hexagonal Y3PdAl5 (P-62m) was studied in r2SCAN, where its resistivity from phonons at 300 K (in the basal plane) equals 23.73 μΩ cm, its resistivity from phonons at 300 K (along c) equals 23.49 μΩ cm, its electron-phonon coupling constant λ equals 0.200 and its electrons' mean free path at 300 K equals 11.64 nm.
tetragonal Y2Sc2Ge2N (I4/mmm) was studied in r2SCAN, where its resistivity from phonons at 300 K (in the basal plane) equals 95.45 μΩ cm, its resistivity from phonons at 300 K (along c) equals 164.4 μΩ cm, its electron-phonon coupling constant λ equals 0.586 and its electrons' mean free path at 300 K equals 2.046 nm.